anatase TiO2 in I41/amd, Ge on Ti's site, net spin 1 μB at charge +1 and 0 μB at charge 0 | r2SCAN + one-dimensional multiphonon theory with HSE06 coupling (remark: one charge would lose its carrier to a band; other routes probably dominate; such values missed their lab check badly, and real capture can be far faster) | direct nonradiative multiphonon electron capture cross section at T = 300 K, initial charge state +1 6.7e-21 cm²
bixbyite In2O3 in Ia-3, Zn on In's site next to interstitial H, on the In site with 6 O neighbours at a mean 2.19 Å, net spin 1 μB at charge +1 and 0 μB at charge 0, in a metastable form at charge +1 | r2SCAN + one-dimensional multiphonon theory with HSE06 coupling (remark: other routes probably dominate; such values missed their lab check badly, and real capture can be far faster) | direct nonradiative multiphonon electron capture cross section at T = 300 K, initial charge state +1 2.3e-21 cm²
carbon in Fd3̄m, complex formed by a H interstitial defect and a substitutional Al impurity (Hᵢ–Al_C), net spin 1 μB at charge -1 and 0 μB at charge -2 | DD-r2SCAN + one-dimensional multiphonon theory with HSE06 coupling (remark: the pair isn't bound at some charges; such values missed their lab check badly, and real capture can be far faster) | direct nonradiative multiphonon electron capture cross section at T = 300 K, initial charge state -1 2.7e-19 cm²
zinc-blende indium monophosphide in F4̄3m, Pt replacing In (Pt_In), net spin 3 μB at charge 0 and 2 μB at charge -1 | r2SCAN + one-dimensional multiphonon theory with HSE06 coupling (remark: the spin is unsure; from an extrapolated curve; other routes probably dominate; such values missed their lab check badly, and real capture can be far faster) | σ_p (direct multiphonon, 300 K, q = -1) 3.3e-18 cm²
beta-trisilicon tetranitride, complex formed by a Si-on-N antisite and Mg replacing Si (Si_N–Mg_Si), on the N site with 3 Si neighbours at a mean 1.73 Å, net spin 0 μB at charge +1 and 1 μB at charge 0 | r2SCAN + one-dimensional multiphonon theory with HSE06 coupling (remark: other routes probably dominate; such values missed their lab check badly, and real capture can be far faster) | direct nonradiative multiphonon electron capture cross section at T = 300 K, initial charge state +1 2.5e-20 cm² | σ_p (direct multiphonon, 300 K, q = 0) 2.9e-21 cm²
zinc-blende gallium monophosphide, Ag replacing Ga (Ag_Ga), net spin 2 μB at charge 0 and 1 μB at charge -1 | DD-r2SCAN + one-dimensional multiphonon theory with HSE06 coupling (remark: the spin is unsure; from an extrapolated curve; other routes probably dominate; such values missed their lab check badly, and real capture can be far faster) | σ_p (direct multiphonon, 300 K, q = -1) 2.2e-17 cm²
calcium difluoride in Fm3̄m, La replacing Ca (La_Ca), net spin 0 μB at charge +1 and 1 μB at charge 0 | HSE06 + one-dimensional multiphonon theory (remark: from an extrapolated curve; near or past the s-wave limit, so it only shows fast capture; such values missed their lab check badly, and real capture can be far faster) | direct nonradiative multiphonon electron capture cross section at T = 300 K, initial charge state +1 4e-14 cm² | direct nonradiative multiphonon electron capture cross section at T = 150 K, initial charge state +1 3.7e-14 cm² | direct nonradiative multiphonon electron capture cross section at T = 450 K, initial charge state +1 4.3e-14 cm² | electron trapping coefficient at 300 K via direct multiphonon emission, trap charge state +1 prior to capture 6.3e-07 cm³/s | E_a of the electron capture cross section around 300 K, defect initially in charge state +1 0.01 eV
ferroelectric orthorhombic hafnium(IV) oxide, Zr replacing Hf (Zr_Hf), net spin 0 μB at charge 0 and 1 μB at charge -1 | HSE06 + one-dimensional multiphonon theory (remark: from an extrapolated curve; such values missed their lab check badly, and real capture can be far faster) | direct nonradiative multiphonon electron capture cross section at T = 300 K, initial charge state 0 4.4e-15 cm² | direct nonradiative multiphonon electron capture cross section at T = 150 K, initial charge state 0 5.2e-15 cm² | direct nonradiative multiphonon electron capture cross section at T = 450 K, initial charge state 0 4.1e-15 cm² | electron trapping coefficient at 300 K via direct multiphonon emission, trap charge state 0 prior to capture 3.7e-08 cm³/s | E_a of the electron capture cross section around 300 K, defect initially in charge state 0 0.00 eV
3C-carborundum, Al replacing Si (Al_Si), net spin 1 μB at charge 0 and 0 μB at charge -1 | HSE06 + one-dimensional multiphonon theory (remark: from an extrapolated curve; near or past the s-wave limit, so it only shows fast capture; such values missed their lab check badly, and real capture can be far faster) | σ_p (direct multiphonon, 300 K, q = -1) 8e-13 cm² | σ_p (direct multiphonon, 150 K, q = -1) 1.6e-12 cm² | σ_p (direct multiphonon, 450 K, q = -1) 5.1e-13 cm² | direct multiphonon rate coefficient for hole capture at T = 300 K into the defect with initial charge q = -1 7.1e-06 cm³/s | activation energy of the hole capture cross section near 300 K for charge state -1 -0.03 eV
InGaZnO4 in P2/m, Si on Ga's site next to interstitial F, with its cations ordered, net spin 1 μB at charge +1 and 0 μB at charge 0, in a metastable form at charge 0 | HSE06 + one-dimensional multiphonon theory (remark: the same atoms are lower as another defect; one vibration describes it poorly; other routes probably dominate; such values missed their lab check badly, and real capture can be far faster) | direct nonradiative multiphonon electron capture cross section at T = 300 K, initial charge state +1 7.2e-16 cm² | direct nonradiative multiphonon electron capture cross section at T = 150 K, initial charge state +1 6.8e-16 cm² | direct nonradiative multiphonon electron capture cross section at T = 450 K, initial charge state +1 7e-16 cm² | electron trapping coefficient at 300 K via direct multiphonon emission, trap charge state +1 prior to capture 1.7e-08 cm³/s | E_a of the electron capture cross section around 300 K, defect initially in charge state +1 0.00 eV
2H-aluminium nitride, Al self-interstitial (Alᵢ), net spin 0 μB at charge +1 and 1 μB at charge 0 | r2SCAN + one-dimensional multiphonon theory with HSE06 coupling (remark: other routes probably dominate; such values missed their lab check badly, and real capture can be far faster) | direct nonradiative multiphonon electron capture cross section at T = 300 K, initial charge state +1 2.2e-16 cm²
sinoite (disilicon dinitride oxide), Mn replacing Si (Mn_Si), net spin 2 μB at charge +1 and 3 μB at charge 0 | HSE06 + one-dimensional multiphonon theory (remark: such values missed their lab check badly, and real capture can be far faster) | σ_p (direct multiphonon, 300 K, q = 0) 1.4e-15 cm² | σ_p (direct multiphonon, 150 K, q = 0) 2e-15 cm² | σ_p (direct multiphonon, 450 K, q = 0) 1e-15 cm² | direct multiphonon rate coefficient for hole capture at T = 300 K into the defect with initial charge q = 0 1e-08 cm³/s | activation energy of the hole capture cross section near 300 K for charge state 0 -0.02 eV
α-Al2O3 in R-3c, W on Al's site, net spin 2 μB at charge -1 and 1 μB at charge -2 | DD-r2SCAN + one-dimensional multiphonon theory with HSE06 coupling (remark: one charge is never the lowest (negative U); a lower state was found; such values missed their lab check badly, and real capture can be far faster) | direct nonradiative multiphonon electron capture cross section at T = 300 K, initial charge state -1 1.2e-17 cm²
tetragonal strontium titanium trioxide in I4/mcm, Mn replacing Ti (Mn_Ti), net spin 4 μB at charge -1 and 5 μB at charge -2 | HSE06 + one-dimensional multiphonon theory (remark: depends on the cell's size; may include a distortion of the host itself; from an extrapolated curve; other routes probably dominate; such values missed their lab check badly, and real capture can be far faster) | σ_p (direct multiphonon, 300 K, q = -2) 7.7e-20 cm² | σ_p (direct multiphonon, 150 K, q = -2) 1.9e-20 cm² | σ_p (direct multiphonon, 450 K, q = -2) 3.4e-19 cm² | direct multiphonon rate coefficient for hole capture at T = 300 K into the defect with initial charge q = -2 5e-13 cm³/s | activation energy of the hole capture cross section near 300 K for charge state -2 0.08 eV
beta-Ga2O3 in C2/m, Au on Ga's site, on the Ga site with 6 O neighbours at a mean 2.00 Å, net spin 1 μB at charge -1 and 0 μB at charge -2 | DD-r2SCAN + one-dimensional multiphonon theory with HSE06 coupling (remark: it has rearranged away from the named sites; one vibration describes it poorly; such values missed their lab check badly, and real capture can be far faster) | direct nonradiative multiphonon electron capture cross section at T = 300 K, initial charge state -1 3.3e-20 cm²
ZB gallium monoarsenide, complex formed by a H interstitial defect and S replacing As (Hᵢ–S_As), net spin 0 μB at charge +2 and 1 μB at charge +1, in a metastable form at charge +1 | HSE06 + one-dimensional multiphonon theory (remark: one charge is never the lowest (negative U); the pair isn't bound at some charges; from an extrapolated curve; such values missed their lab check badly, and real capture can be far faster) | direct nonradiative multiphonon electron capture cross section at T = 300 K, initial charge state +2 3e-13 cm² | direct nonradiative multiphonon electron capture cross section at T = 150 K, initial charge state +2 5.9e-13 cm² | direct nonradiative multiphonon electron capture cross section at T = 450 K, initial charge state +2 1.9e-13 cm² | electron trapping coefficient at 300 K via direct multiphonon emission, trap charge state +2 prior to capture 1.4e-05 cm³/s | E_a of the electron capture cross section around 300 K, defect initially in charge state +2 -0.03 eV
zinc-blende ZnSe, Se-on-Zn antisite (Se_Zn), net spin 0 μB at charge 0 and 1 μB at charge -1 | HSE06 + one-dimensional multiphonon theory (remark: one vibration describes it poorly; such values missed their lab check badly, and real capture can be far faster) | direct nonradiative multiphonon electron capture cross section at T = 300 K, initial charge state 0 5.1e-16 cm² | direct nonradiative multiphonon electron capture cross section at T = 150 K, initial charge state 0 9.7e-17 cm² | direct nonradiative multiphonon electron capture cross section at T = 450 K, initial charge state 0 7.8e-16 cm² | electron trapping coefficient at 300 K via direct multiphonon emission, trap charge state 0 prior to capture 1.6e-08 cm³/s | E_a of the electron capture cross section around 300 K, defect initially in charge state 0 0.04 eV
monoclinic zirconium(IV) oxide in P2₁/c, Ti replacing Zr (Ti_Zr), net spin 1 μB at charge +1 and 0 μB at charge 0 | DD-r2SCAN + one-dimensional multiphonon theory with HSE06 coupling (remark: the same atoms are lower as another defect; the host also self-traps holes; from an extrapolated curve; near or past the s-wave limit, so it only shows fast capture; such values missed their lab check badly, and real capture can be far faster) | σ_p (direct multiphonon, 300 K, q = 0) 5.8e-14 cm²
rhombohedral perovskite lanthanum aluminium oxide, N replacing O (N_O), net spin 1 μB at charge 0 and 0 μB at charge -1 | r2SCAN + one-dimensional multiphonon theory with HSE06 coupling (remark: from an extrapolated curve; other routes probably dominate; such values missed their lab check badly, and real capture can be far faster) | σ_p (direct multiphonon, 300 K, q = -1) 1.9e-15 cm²
wurtzite ZnO in P63mc, Re on Zn's site, net spin 1 μB at charge +4 and 2 μB at charge +3 | DD-r2SCAN + one-dimensional multiphonon theory with HSE06 coupling (remark: an unsure charge correction; the carrier changes its orbital on the way; from an extrapolated curve; other routes probably dominate; such values missed their lab check badly, and real capture can be far faster) | direct nonradiative multiphonon electron capture cross section at T = 300 K, initial charge state +4 2.2e-24 cm²
elemental silicon-I, complex formed by an O interstitial defect and a substitutional In impurity (Oᵢ–In_Si), net spin 1 μB at charge 0 and 0 μB at charge -1 | DD-r2SCAN + one-dimensional multiphonon theory with HSE06 coupling (remark: the pair isn't bound at some charges; one vibration describes it poorly; from an extrapolated curve; near or past the s-wave limit, so it only shows fast capture; such values missed their lab check badly, and real capture can be far faster) | σ_p (direct multiphonon, 300 K, q = -1) 1.1e-13 cm²
wurtzite gallium mononitride in P6₃mc, complex formed by Mg replacing Ga and Cd replacing Ga (Mg_Ga–Cd_Ga), net spin 1 μB at charge -1 and 0 μB at charge -2 | HSE06 + one-dimensional multiphonon theory (remark: the pair isn't bound at some charges; from an extrapolated curve; other routes probably dominate; such values missed their lab check badly, and real capture can be far faster) | σ_p (direct multiphonon, 300 K, q = -2) 5.3e-17 cm² | σ_p (direct multiphonon, 150 K, q = -2) 5.1e-17 cm² | σ_p (direct multiphonon, 450 K, q = -2) 8.2e-17 cm² | direct multiphonon rate coefficient for hole capture at T = 300 K into the defect with initial charge q = -2 5.3e-10 cm³/s | activation energy of the hole capture cross section near 300 K for charge state -2 0.02 eV
ZrSiO4 in I41/amd, vacancy of Si, net spin 0 μB at charge -2 and 1 μB at charge -3, in a metastable form at charge -3 | HISS + one-dimensional multiphonon theory with HSE06 coupling (remark: one charge is never the lowest (negative U); the repulsion is overstated; such values missed their lab check badly, and real capture can be far faster) | direct nonradiative multiphonon electron capture cross section at T = 300 K, initial charge state -2 4.8e-22 cm²
2H-moly disulfide in P6₃/mmc, vacant S site (Va_S), net spin 0 μB at charge 0 and 1 μB at charge -1 | r2SCAN + one-dimensional multiphonon theory with HSE06 coupling (remark: may be a broken-symmetry spin state; from an extrapolated curve; other routes probably dominate; such values missed their lab check badly, and real capture can be far faster) | direct nonradiative multiphonon electron capture cross section at T = 300 K, initial charge state 0 4.8e-18 cm²
cubic boron monoarsenide in F4̄3m, Ni replacing B (Ni_B), net spin 2 μB at charge -1 and 1 μB at charge -2 | r2SCAN + one-dimensional multiphonon theory with HSE06 coupling (remark: such values missed their lab check badly, and real capture can be far faster) | direct nonradiative multiphonon electron capture cross section at T = 300 K, initial charge state -1 2.8e-18 cm²
cubic zinc telluride, vacant Te site (Va_Te), net spin 1 μB at charge +1 and 0 μB at charge 0 | r2SCAN + one-dimensional multiphonon theory with HSE06 coupling (remark: one charge is never the lowest (negative U); one vibration describes it poorly; from an extrapolated curve; such values missed their lab check badly, and real capture can be far faster) | σ_p (direct multiphonon, 300 K, q = 0) 8.2e-17 cm²
diamond-cubic Ge in Fd-3m, C on Ge's site next to C on Ge's site, net spin 1 μB at charge -1 and 0 μB at charge -2 | DD-r2SCAN + one-dimensional multiphonon theory with HSE06 coupling (remark: the spin is unsure; the pair isn't bound at some charges; from an extrapolated curve; other routes probably dominate; such values missed their lab check badly, and real capture can be far faster) | σ_p (direct multiphonon, 300 K, q = -2) 2.4e-21 cm²
rutile germanium(IV) oxide, Zn replacing Ge (Zn_Ge), net spin 2 μB at charge 0 and 1 μB at charge -1, in a metastable form at charge 0 | DD-r2SCAN + one-dimensional multiphonon theory with HSE06 coupling (remark: a lower electronic state was found; a real capture probably passes through an excited state; from an extrapolated curve; near or past the s-wave limit, so it only shows fast capture; such values missed their lab check badly, and real capture can be far faster) | σ_p (direct multiphonon, 300 K, q = -1) 1.1e-12 cm²
low quartz (silicon(IV) oxide), complex formed by C replacing Si and Al replacing Si (C_Si–Al_Si), net spin 1 μB at charge 0 and 0 μB at charge -1 | r2SCAN + one-dimensional multiphonon theory with HSE06 coupling (remark: one vibration describes it poorly; from an extrapolated curve; other routes probably dominate; near or past the s-wave limit, so it only shows fast capture; such values missed their lab check badly, and real capture can be far faster) | σ_p (direct multiphonon, 300 K, q = -1) 2.4e-14 cm²